Simulation summary

Ag4Bi2O5 (Pnna) | r²SCAN | κL along a at 300 K (BTE, r2SCAN): 1.15 W m⁻¹ K⁻¹ | phonon thermal conductivity along b at 300 K from r²SCAN Boltzmann transport calculations: 0.77 W m⁻¹ K⁻¹ | c-axis κ_lat at 300 K from first-principles Boltzmann transport (r²SCAN): 0.78 W m⁻¹ K⁻¹ | thermal-conductivity-weighted median phonon mean free path at 300 K from r2SCAN BTE calculations: 7.7 nm | isotopically pure average lattice thermal conductivity at 300 K (r2SCAN, BTE): 0.90 W m⁻¹ K⁻¹ | proportion of heat-carrying phonon scattering due to four-phonon interactions in an r2SCAN BTE calculation at 300 K: 18.0 %
BaSn2O5 (Pbam) | HSE06 | calculated min. direct gap: 3.50 eV
Li2PdIn (F-43m) | PBEsol | ΔEf: -0.5 eV per atom
Zr2Ni (I4/mmm) | r²SCAN, from the optical spectrum | free-carrier plasma energy: 3.93 eV